HCOOH adsorbed on Rh(111) precovered with 3.0 PF3 per nm² (1.01 nm² cell) was studied in rev-vdW-DF2, where its nearest surface Rh distance from adsorbate O equals 2.15 Å, its longest oxygen-carbon bond length in the adsorbate equals 1.31 Å, its C-H bond length of the adsorbed species equals 1.10 Å and its O-H bond length of the adsorbed species equals 1.02 Å.